Calculated properties

When BeCdSn2P4 in I-4 is calculated with r2SCAN, the hole–LO-phonon Fröhlich coupling α_h is 0.203, the binding energy of the hole polaron is 8.2 meV, the polaron effective mass m_p* (holes) is 0.34 m_0 and the mean polar LO phonon energy is 40 meV. We ran r2SCAN on LiVO2(TeO3) in P212121 and found that its hole–LO-phonon Fröhlich coupling α_h is 4.99, its binding energy of the hole polaron is 303 meV, its polaron effective mass m_p* (holes) is 14 m_0 and its mean polar LO phonon energy is 56 meV. We ran r2SCAN+rVV10 and r2SCAN on Cu2MoTe4 in I-42m and found that its hole–LO-phonon Fröhlich coupling α_h is 0.072, its binding energy of the hole polaron is 1.2 meV, its polaron effective mass m_p* (holes) is 0.44 m_0 and its mean polar LO phonon energy is 16 meV. We ran r2SCAN on Ho(TeO3)Cl in Pnma and found that its hole–LO-phonon Fröhlich coupling α_h is 9.07 and its mean polar LO phonon energy is 39 meV. We ran r2SCAN+rVV10 and r2SCAN on CuAlTe2 in I-42d and found that its hole–LO-phonon Fröhlich coupling α_h is 0.231, its binding energy of the hole polaron is 8.4 meV and its mean polar LO phonon energy is 36 meV. When La2Mo2O9 in P1 is calculated with r2SCAN, the hole–LO-phonon Fröhlich coupling α_h is 9.28 and the mean polar LO phonon energy is 50 meV. We ran r2SCAN+rVV10 and r2SCAN on CAs2O5 in P1 and found that its hole–LO-phonon Fröhlich coupling α_h is 4.76, its binding energy of the hole polaron is 323 meV and its mean polar LO phonon energy is 63 meV. When Al2SiTe in I-42d is calculated with r2SCAN+rVV10 and r2SCAN, the hole–LO-phonon Fröhlich coupling α_h is 0.254, the binding energy of the hole polaron is 9.9 meV, the polaron effective mass m_p* (holes) is 0.37 m_0 and the mean polar LO phonon energy is 39 meV. When Y2Ti2O7 in C2/m is calculated with r2SCAN, the hole–LO-phonon Fröhlich coupling α_h is 4.09, the binding energy of the hole polaron is 314 meV and the mean polar LO phonon energy is 72 meV. We ran r2SCAN on monoclinic LaTaO4 in P21/c and found that its hole–LO-phonon Fröhlich coupling α_h is 4.65, its binding energy of the hole polaron is 342 meV and its mean polar LO phonon energy is 69 meV. When MgAs2Te4 in R-3m is calculated with r2SCAN+rVV10 and r2SCAN, the hole–LO-phonon Fröhlich coupling α_h is 0.886, the binding energy of the hole polaron is 17 meV, the polaron effective mass m_p* (holes) is 0.90 m_0 and the mean polar LO phonon energy is 20 meV. We ran r2SCAN on orthorhombic SrCeO3 and found that its hole–LO-phonon Fröhlich coupling α_h is 5.46, its binding energy of the hole polaron is 365 meV and its mean polar LO phonon energy is 61 meV. When (NH4)2SrFe(CN)6 in P21/c is calculated with r2SCAN+rVV10 and r2SCAN, the hole–LO-phonon Fröhlich coupling α_h is 12.1 and the mean polar LO phonon energy is 37 meV. We ran r2SCAN on SrLa2Ta2N6 in I4/mmm and found that its hole–LO-phonon Fröhlich coupling α_h is 1.58, its binding energy of the hole polaron is 96 meV, its polaron effective mass m_p* (holes) is 1.4 m_0 and its mean polar LO phonon energy is 63 meV. We ran r2SCAN on AlNbO4 in Pnc2 and found that its hole–LO-phonon Fröhlich coupling α_h is 3.66, its binding energy of the hole polaron is 329 meV and its mean polar LO phonon energy is 85 meV. When BaSrCa2Se4 in P2/m is calculated with r2SCAN+rVV10 and r2SCAN, the hole–LO-phonon Fröhlich coupling α_h is 1.93, the binding energy of the hole polaron is 54 meV, the polaron effective mass m_p* (holes) is 0.85 m_0 and the mean polar LO phonon energy is 27 meV.